With HSEsol, we obtain for orthorhombic Sc₄BiSe₃ (Pmmm) a density of states within about 0.4 eV of the Fermi level of 0.460 states/eV per atom. Calculations on tetragonal VGe₂ (I4/mmm) with OFR2 yield a volume of 14.3 Å³/atom. With rVV10, we obtain for C14H8Fe2N6O4S4 (P-1) (at 8 GPa) a hole mass (harmonic mean over directions) of 1.882 m_e and a largest spin moment on one atom of 0.949 μB. With r²SCAN, we obtain for orthorhombic Ti₄CN (Cmmm) (lattice fixed to that of Hf₄CN) a density of states within about 0.2 eV of the Fermi level of 0.679 states/eV per atom.